Calculated properties

We ran r²SCAN+rVV10 on the etch step (*O)2SiF2 + FNO(g) → (*O)SiF3 + *ONO (FNO breaking the Si-O back bond; once the site has reacted with 1 HF) on α-cristobalite SiO2(101) with 4.9 F per nm² (1.63 nm² cell) (remark: this method missed its lab check on barriers; a lower path may exist) and found that its intrinsic activation barrier (referenced to the adsorbed reactants) is 0.47 eV, its barrier height relative to the separated reactants is 0.26 eV, its back-reaction barrier is 0.55 eV and its overall activation barrier ΔE‡ (largest uphill difference between any state and a subsequent one) is 0.47 eV. When the reaction SnCl4(g) → SnCl3* + Cl* (dissociative adsorption) at the two atoms of the upper terrace's last dimer (bare Si and bare Si) on 2×1-reconstructed Si(001) with rebonded SB steps, otherwise H-terminated (4.73 nm² simulation cell) is calculated with r²SCAN+rVV10 (remark: this method missed its lab check on barriers; a bare dimer is flat rather than buckled in some state; no saddle was found), the activation energy relative to the initial point of the path is 0.00 eV. When the reaction Si-H* + Ti(OiPr)4 → Si-Ti(OiPr)3* + iPrOH (ligand exchange on a hydrogen-ended surface) on Si0.5Ge0.5(100)-(2×1):H surface (one H per dimer atom) (1.22 nm² simulation cell) is calculated with ωB97M-V//r²SCAN+rVV10 (remark: not checked against measurements; crowded by its periodic images; one random arrangement of the alloy), the transition-state energy relative to the adsorbed state is 1.40 eV, the transition state energy with respect to the isolated reactants is 0.43 eV and the activation energy of the reverse reaction starting from the adsorbed products is 0.56 eV. We ran optB88-vdW//r²SCAN+rVV10 on the reaction Hacac → C5H7O2* + H* (Hacac = acetylacetone (enol)) on AlN(0001) with 75% of the surface Al atoms bearing NH2 and 25% bearing NH3 (1.00 nm² periodic slab model) (remark: r2SCAN+rVV10 missed its lab check on barriers; from a constrained structure, not a true saddle; the polar slab has an unscreened field) and found that its ΔE‡ (from the adsorbed state) is 0.58 eV and its TS energy relative to separated reactants is -0.13 eV.